When MnCo2Ni9 (P4/mmm) is calculated with optB88-vdW, the magnetic moment is 1.04 μB/atom.

When MnCrB4 (P6/mmm) is calculated with r²SCAN+SOC, the magnetic moment is 0.71 μB/atom.

We ran HSE06 on CdMoF6 (R-3) (+1.6% biaxial strain in the (0001) plane, other dimensions held) (remark: doubtful: it relaxed to a cell whose proportions differ from the given one's by over 8%) and found that its magnetic moment is 0.25 μB/atom.

When FeTiO3 (No. 167) is calculated with PBEsol+SOC (remark: not the ground state), the magnetic moment is 0.80 μB/atom.